formula	space group	system	functional	remark	result	measured
CO2 (carbon dioxide)	No. 180	-	LDA	-	calculated band gap 6.37 eV	-
wurtzite CdTe	P63mc	-	GGA-PBE	-	electron effective mass 0.06 electron masses	CdTe (phase not stated): electron mass = 0.096 m_e (conduction band minimum at k=0)
fcc nickel	-	-	GGA-PBEsol	doubtful	density 9.387 g/cm³	density = 8.9 g/cm³ (fcc, 298 K)
MgCdZnTe3 (magnesium cadmium zinc telluride)	No. 156	under biaxial strain of +1% in the (0001) plane	GGA-PBE	without LO-TO splitting	highest zone-center phonon 252 cm⁻¹	-
Mn3SnN (manganese tin nitride)	No. 166	-	optB88-vdW	-	density of states within about 0.4 eV of the Fermi level 0.756 states/eV per atom; largest spin moment on one atom 2.484 μB	Mn3SnN (T1 tetragonal (c/a > 1)): ordered moment = 3.5 μB (for Mn, Mn(III) site, approximate, preliminary data, neutron diffraction)
Ti3Te4 (titanium telluride)	No. 12	-	PET-OMat-S (machine-learned potential)	-	volume 24.4 Å³ per atom	-
Ga2GeSiO7	No. 8	constrained to the In2GeSiO7 lattice	HSE06@PBE	-	calculated band gap 3.30 eV	-
Sc3AlN4	C2/m	-2.4% biaxial strain in the (001) plane, other dimensions held	PET-OMat-S (machine-learned potential)	-	energy relative to the unstrained cell 21.31 meV/atom; mean in-plane stress, positive in tension -13.86 GPa	-